Computed values

| crystal | space group | functional | formation enthalpy [eV per atom] |
|---|---|---|---|
| Al<sub>4</sub>CoCeSi<sub>2</sub> | P4/mmm | r²SCAN | -0.48 |
| WTi<sub>2</sub>Sc | Fm-3m | r²SCAN | 0.14 |
| pyrochlore V<sub>2</sub>Y<sub>2</sub>O<sub>7</sub> | - | r2SCAN+U | -3.21 |
| Ga<sub>5</sub>P<sub>3</sub>Se<sub>3</sub> | Pmm2 | r2SCAN+rVV10 | -0.59 |
| Pt<sub>4</sub>Ac<sub>4</sub>La | C2/m | r²SCAN | -1.12 |
| CdZn3O4 | P3m1 | HSE | -1.37 |
| ZnCdHg<sub>2</sub>S<sub>4</sub> | I-42m | r2SCAN+rVV10 | -0.54 |
| LaRhBi2 | P4/nmm | r2SCAN+rVV10 | -0.73 |
| Cu<sub>2</sub>Rh<sub>3</sub>Sb | P-3m1 | r²SCAN | -0.21 |
| Ti4WIr3 | Im-3m | GGA-PBEsol | -0.72 |
| In<sub>2</sub>Mg<sub>2</sub>S<sub>5</sub> | P-3m1 | r2SCAN+rVV10 | -1.16 |
| barium orthovanadate | R-3m | r²SCAN | -3.16 |
| Pd<sub>4</sub>Te | Fdd2 | r²SCAN | -0.19 |
| CaHgC<sub>2</sub>O<sub>6</sub> | R-3 | r²SCAN | -1.73 |
| Au<sub>4</sub>KCs<sub>8</sub> | I4/m | r²SCAN | -0.21 |
| AlCa<sub>3</sub>Sb<sub>3</sub> | Pnma | r²SCAN | -1.02 |